[r2SCAN+rVV10] AgZnInTe3 (silver zinc indium telluride) (Cm): bulk modulus K = 47 GPa
[r2SCAN+rVV10] Cs8K8Pb15IrCl48 (P1): bulk modulus K = 24 GPa